Calculated properties

When Al3In4NSb6 [#160] is calculated with MGGAC, the average DOS within approximately ±0.4 eV of the Fermi level is 0.088 states/eV per atom. We ran PBEsol on AlIn6Sb7 [#160] (+2% uniaxial strain along [0001], other dimensions held) and found that its strain energy is 3.385 meV per atom and its σ_uniaxial (tensile > 0) is 1.586 GPa. When CGe5Si4SnTa [#146] is calculated with PBEsol, the ΔE_f is 0.38 eV/atom. When Mg4Pb [#164] is calculated with MACE-MPA-0 (machine-learned potential), the elastic constant C44 is 11.47 GPa, the ν_H is 0.344, the longitudinal wave velocity of the polycrystalline aggregate is 3.663 km/s, the polycrystalline shear wave velocity is 1.784 km/s and the Debye temperature Θ_D from the average sound velocity is 204.8 K. When In3BP4 [Imm2] (+2.4% biaxial strain in the (001) plane) is calculated with v2-sregTM, the average DOS within approximately ±0.2 eV of the Fermi level is 0.054 states/eV per atom. When CGeLaMn2Si [#99] is calculated with r2SCAN, the net spin moment is 0.99 μ_B/atom. When Cl6CoRh [#148] is calculated with PBEsol, the average DOS within approximately ±0.2 eV of the Fermi level is 0.916 states/eV per atom, the spin polarisation of the electronic states near the Fermi level is -48.73 % and the maximum site-projected spin moment is 2.450 μB. When Cd3GeTe4 [#221] is calculated with PBEsol, the average volume per atom is 26.6 Å^3/atom. We ran PBEsol on Al2Se3 [I41md] and found that its CBM effective mass is 0.31 m_0. When Ba4Se3 [#166] is calculated with optPBE-vdW, the average DOS within approximately ±0.2 eV of the Fermi level is 0.504 states/eV per atom. When C2NiO6Pb [#166] (at 5 GPa) is calculated with PBEsol+DMFT, the calculated VBM–CBM gap is 4.26 eV. When MoSnV2 [#40] is calculated with PET-OMat-S (machine-learned potential), the average volume per atom is 15.7 Å^3/atom.